crystal, symmetry, measured, method, result
monoclinic CaCu3Ga2Ru2O12, C2/m, -, r2SCAN+U, opposite-spin valence band edge below the VBM 0.18 eV; absolute difference between majority- and minority-spin CBM energies 0.67 eV
tetragonal Ba2RhPt4Sb3, P-4m2, -, r2SCAN, Pt–Sb nearest-neighbor distance 2.66 Å; Rh–Pt nearest-neighbor distance 2.66 Å; Ba–Rh nearest-neighbor distance 3.50 Å
hexagonal Hf3Zr3AuSb2, P-62m, -, r2SCAN, interband part of Im ε(ω) at a photon energy of 3 eV 12; interband part of Im ε(ω) at a photon energy of 5 eV 8.6
monoclinic CrP2O6, C2/c, -, r2SCAN+U, "per-atom electron population of the occupied Cr(3d) states 4.3; chromium 3d band centre (filled states only, valence band top at zero) -0.80 eV; per-atom electron population of the occupied P(3p) states 1.0; phosphorus 3p band centre (filled states only, valence band top at zero) -7.10 eV; per-atom electron population of the occupied O(2p) states 4.9; oxygen 2p band centre (filled states only, valence band top at zero) -4.73 eV"
Cs5Sb2I2, Cmce, -, r2SCAN+rVV10, average Bader volume of Cs 42.8 Å^3; average Bader volume of Sb 58.7 Å^3; average Bader volume of I 61.6 Å^3
hexagonal HfCrAs, P-62m, -, r2SCAN+SOC, magnetocrystalline anisotropy constant -0.74 MJ/m³; magnetic anisotropy energy (MAE) -0.23 meV per magnetic atom; net spin magnetization 0.60 T
rhombohedral CsYTeSe, R3m, -, HSE06, computed smallest direct gap 2.56 eV; computed band gap in the presence of spin-orbit coupling 1.93 eV; computed lowest direct bandgap including spin-orbit interaction 2.29 eV
monoclinic Sr4Bi6Se13, P2_1/m, -, r2SCAN+rVV10 shifted to the HSE06 gap, nc(589 nm) 3.83; refractive index n at 589 nm for polarisation normal to (100) 4.60; refractive index for 589 nm light polarised parallel to the b-axis 5.18
orthorhombic KPdU2S4, Cmcm, -, r2SCAN, on-site magnetic moment m_Pd -0.10 μB; on-site magnetic moment m_U 2.27 μB
cubic FeCuAl2, Fm-3m, -, r2SCAN, maximum sphere-projected spin moment 1.85 μB
cubic K2B12H12, Fm-3, -, r2SCAN, B/G 2.24; longitudinal sound velocity 4.11 km/s; transverse acoustic velocity 2.17 km/s; mean sound velocity vm 2.43 km/s; Debye temperature θD 322 K; glass limit of κ_lat 0.93 W m⁻¹ K⁻¹
tetragonal TiRh6Ge, P4/mmm, -, r2SCAN, "bare plasma frequency ωpl 4.35 eV; root-mean-square Fermi velocity 4.37 ×10⁵ m/s; resistivity–mean free path product (ρλ) 12.5 ×10⁻¹⁶ Ω m²; minimum plasma frequency 4.17 eV; ωp,max 4.67 eV; figure of merit ρλ along the optimal transport axis 11.0 ×10⁻¹⁶ Ω m²"
orthorhombic Ca(ClO2)2, Ccce, -, HSE06, computed smallest direct gap 4.34 eV; computed band gap in the presence of spin-orbit coupling 4.23 eV
tetragonal CsRbSnCl4, I4mm, -, r2SCAN+rVV10, average volume per atom 36 Å³ per atom
tetragonal KLi2I3, P-4m2, -, r2SCAN+rVV10, VB1–VB2 splitting 0.01 eV
trigonal HgAs2O6, P-31m, -, r2SCAN+SOC, r²SCAN bandgap including SOC 1.44 eV
cubic Ca2PdAg, Fm-3m, -, r2SCAN, L* value 88; CIELAB a* -3; CIELAB yellow-blue coordinate b* 23; colour coordinate C* (CIELAB) 23
orthorhombic LaSc2Te4, Cmcm, -, r2SCAN+rVV10, average imaginary part of the interband relative permittivity (800–2500 nm) 6.1
MnHBr4, P-1, -, r2SCAN+U+rVV10, "per-atom electron population of the occupied Mn(3d) states 5.2; manganese 3d band centre (filled states only, valence band top at zero) -3.79 eV; per-atom electron population of the occupied H(1s) states 0.6; hydrogen 1s band centre (filled states only, valence band top at zero) -5.15 eV; per-atom electron population of the occupied Br(4p) states 5.4; bromine 4p band centre (filled states only, valence band top at zero) -1.89 eV"
orthorhombic CoIr5, Amm2, -, r2SCAN, computed band gap in the presence of spin-orbit coupling 0.00 eV
hexagonal SrAuIn, P-6m2, -, r2SCAN, reflectivity at 450 nm 56 %; reflectivity at 550 nm 55 %; reflectivity at 633 nm 66 %; reflectivity at 650 nm 67 %
Sr3Fe2O4Cl2, I4/mmm, -, r2SCAN+U shifted to the HSE06 gap, refractive index at 589 nm (E ⊥ c) 2.02; nc(589 nm) 2.17
trigonal Ti3TaMn8, P3m1, -, r2SCAN, G-modulus 102 GPa; Young's modulus 224 GPa; ν 0.10; crystallographic density Dx 7.44 g cm⁻³; K 92.3 GPa; universal anisotropy index A^U 0.03
sanguite (KCuCl3), P2_1/c, "formation enthalpy -667 kJ/mol (single crystal, 298.15 K)", r2SCAN+U, formation enthalpy -1.4 eV per atom
orthorhombic Cr2O5, P2_12_12_1, -, r2SCAN+U, pressure coefficient of the band gap dE_g/dP 1.8 meV/GPa; computed band gap volume deformation potential -0.08 eV; computed dE_g^dir/d ln V -0.55 eV; logarithmic volume derivative of the magnetic moment -0.01; K 45.9 GPa
C11H11F3O4, C2, -, HSE06, computed smallest direct gap 4.97 eV; computed band gap in the presence of spin-orbit coupling 4.97 eV
RbCuSbCl6, P1, -, r2SCAN+rVV10, E_hull 56 meV/atom; crystal binding energy relative to isolated atoms 2.98 eV per atom; crystallographic density Dx 3.37 g cm⁻³; E_form (SOC) -1.237 eV per atom
rhombohedral HfRh4Al3, R-3m, -, r2SCAN, Re(ε) at 633 nm 5.7; ε2 at 633 nm 16
tetragonal Mg2GaBi, P4/mmm, -, r2SCAN, resistivity–mean free path product along the worst axis 11.6 ×10⁻¹⁶ Ω m²
Zr6Fe16Si7, I4/mmm, -, r2SCAN, computed VBM–CBM gap 0.0 eV
tetragonal CaYNiO4, I4mm, -, r2SCAN+U, L* value 38; CIELAB a* 13; CIELAB yellow-blue coordinate b* -9; colour coordinate C* (CIELAB) 16
monoclinic FrSn5Cl11, C2/m, -, r2SCAN+rVV10, average Fr Bader charge 0.89 e; average Sn Bader charge 1.33 e; average Cl Bader charge -0.69 e